When Sn substituting for In (site 3 of 4) in LaY2In9 in P4/mmm, tetragonal (1 of 18 replaced) is calculated with DFT-PBEsol, the electronic density of states near the Fermi level (within about 0.4 eV) is 0.447 states/eV per atom.
When a sheet of Ge6SnSe8 in R-3 (2 layers) is calculated with DFT (LDA), the hole effective mass (harmonic mean over directions) is 1.108 m_0.
We ran r²SCAN+rVV10 on Ru substituting for Ge in Fe2CoGe in F-43m, cubic (1 of 8 replaced) and found that its electronic density of states near the Fermi level (within about 0.4 eV) is 0.623 states/eV per atom, its spin polarization ratio near the Fermi energy is -31.79 % and its maximum local spin moment is 2.874 Bohr magnetons.
When Sn substituting for Al (site 1 of 2) in GaAl4As3Sb2 in I-4m2, tetragonal (1 of 20 replaced) is calculated with SevenNet-0 (machine-learned potential), the substitution energy is 0.7 eV.
When the (0001) surface of TaZn3 in P63/mmc (11.1 Å film) is calculated with vdW-DF3-opt1, the electronic density of states near the Fermi level (within about 0.2 eV) is 0.650 states/eV per atom.
We ran DFT-r2SCAN on Ag substituting for Ir in IrNiCu2Al4 in Cmm2, orthorhombic (1 of 4 replaced) and found that its substitution energy is 2.9 eV.
We ran MACE-MPA-0 (machine-learned potential) on TiMo5N6 in I4/mmm, tetragonal and found that its mean atomic volume is 12 Å³ per atom.
When N substituting for P (next to 2 Ga and 2 In) in InGaPAs in Pmm2, orthorhombic (1 of 8 replaced) is calculated with DFT-r2SCAN, the lattice parameter a is 4.018 Å, the unit cell dimension b is 4.048 Å, the unit cell dimension c is 11.51 Å, the average bond length at the dopant site (4 nearest neighbors) is 2.157 Å and the volume change per atom is -3.113 %.
We ran DFT-PBEsol on the (110) surface of Cs5AgBr4 in I4/mmm (14.5 Å film) and found that its conduction band minimum below the vacuum level is 1.8 eV.
We ran DFT-r2SCAN on Ti substituting for Cr (site 2 of 2) in WMo2CrN4 in P3m1, trigonal (Ti doping level: 16.7%) and found that its lattice parameter a is 2.819 Å, its unit cell dimension c is 22.36 Å, its average bond length at the dopant site (6 nearest neighbors) is 2.101 Å and its volume change per atom is 0.624 %.
We ran r²SCAN+D4 on the (0 1 0) facet of BaCu2Te2 in Pnma, orthorhombic (d_slab = 8.8 Å) and found that its ionisation energy is 3.9 eV.
We ran OFR2 on L21 MnCo2Al and found that its magnetic moment is 1.0 μB per atom. Experimentally, it has a saturation moment per atom of 1.01 μB (bulk).
When Sb substituting for S (site 4 of 4) in MgCd5S6 in R3 (16.7% Sb) is calculated with DFT-r2SCAN, the net magnetic moment of the simulation cell (spin only) is 1 Bohr magnetons and the maximum local spin moment is 0.328 Bohr magnetons.
When Pd7Ag2 in P-31m is calculated with DFT-r2SCAN, the lattice parameter a is 4.819 Å, the unit cell dimension c is 6.886 Å, the volumetric mass density is 11.52 g/cm3, the average nearest-neighbor distance ⟨dNN⟩ is 2.771 Å and the smallest interatomic separation is 2.765 Å.
When Zr2WCr3 in R-3m, rhombohedral is calculated with DFT-r2SCAN, the formation enthalpy is 0.1 eV/atom.
We ran r²SCAN+rVV10 on Co substituting for Ni in NiSi in Pmmn (1 in 16) (remark: doubtful: it includes the strain energy of another functional's geometry) and found that its substitution energy is -0.1 eV.